r2SCAN+rVV10 run on model Ru native oxide: disordered RuO₂ overlayer on Ru(0001), 3.8 OH per nm², reaction C5H7O2* + H2O → Hacac + OH* at a full inhibitor layer of acetylacetone (enol) (bound by Hacac + OH* → C5H7O2* + H2O; 2.5 per nm²), 1.57 nm² surface unit cell (remark: an unconfirmed saddle; one patch of a glass that a learned potential made; the saddle covers only an earlier part of the step) finished: atoms-in-molecules (AIM) charge of the reacting H atom at the transition state = 0.60 e
r2SCAN+rVV10 run on amorphous SiO₂ film surface with an areal OH density of 4.1/nm², reaction O-H* + AlHMe2 → O-AlHMe* + CH4 (AlHMe2 = hydridodimethylaluminium) at a full inhibitor layer of (dimethylamino)trimethylsilane (bound by SiMe3(NMe2) + H* → SiC3H9* + C2H7N; 2.8 per nm²), less one molecule per cell,, 1.45 nm² surface unit cell (remark: one patch of a glass that a learned potential made; the slab has a lower form) finished: atoms-in-molecules (AIM) charge of the reacting H atom at the transition state = 0.55 e, atoms-in-molecules (AIM) charge of the reacting Al atom at the transition state = 2.40 e, atoms-in-molecules (AIM) charge of the reacting C atom at the transition state = -0.67 e
r2SCAN+rVV10 run on bare W(110) slab, reaction [C6H5N]H* + Hf(NEtMe)4 → [C6H5N]Hf(NEtMe)3* + HNEtMe (Hf(NEtMe)4 = tetrakis(ethylmethylamido)hafnium) at a full inhibitor layer of aniline (bound by aniline → C6H6N* + ½ H2; 2.7 per nm²), 1.48 nm² surface unit cell finished: atoms-in-molecules (AIM) charge of the reacting H atom at the transition state = 0.48 e, atoms-in-molecules (AIM) charge of the reacting Hf atom at the transition state = 2.39 e
r2SCAN+rVV10 run on (0001)-oriented β-Si₃N₄ surface functionalized with chlorine at 6.0 atoms/nm² and NH at 6.0 groups/nm², reaction N-H* + HfCp(NMe2)3 → N-Hf(C5H5)(NMe2)2* + HNMe2 (HfCp(NMe2)3 = (cyclopentadienyl)tris(dimethylamido)hafnium), 1.50 nm² surface unit cell (remark: an unconfirmed saddle) finished: atoms-in-molecules (AIM) charge of the reacting H atom at the transition state = 0.48 e, atoms-in-molecules (AIM) charge of the reacting Hf atom at the transition state = 2.36 e
r2SCAN+rVV10 run on clean (100) surface of TiC, reaction Hf(NMe2)4 → C8H23HfN4* + H* (by C-H scission; Hf(NMe2)4 = tetrakis(dimethylamido)hafnium) at a full inhibitor layer of butanethiol (bound by BuSH → C4H9S* + H*; 2.5 per nm²), 1.21 nm² surface unit cell (remark: an unconfirmed saddle) finished: atoms-in-molecules (AIM) charge of the reacting H atom at the transition state = 0.14 e
r2SCAN+rVV10 run on hydroxylated rutile SnO2(110), with 4.7 terminal OH and 4.7 bridging OH per nm², reaction O-H* + MoF6 → O-MoF5* + HF, 1.29 nm² cell (remark: other bonds change too; sensitive to the slab's thickness) finished: atoms-in-molecules (AIM) charge of the reacting H atom at the transition state = 0.72 e, atoms-in-molecules (AIM) charge of the reacting Mo atom at the transition state = 3.14 e, atoms-in-molecules (AIM) charge of the reacting F atom at the transition state = -0.78 e
r2SCAN+rVV10 run on bare Ru(0001), reaction C8H18O3P* + H2O → OctPO3H2 + OH* at a full inhibitor layer of octylphosphonic acid (bound by OctPO3H2 → PC8H18O3* + ½ H2; 5.7 per nm²), 1.57 nm² cell (remark: other bonds change too) finished: atoms-in-molecules (AIM) charge of the reacting H atom at the transition state = 0.66 e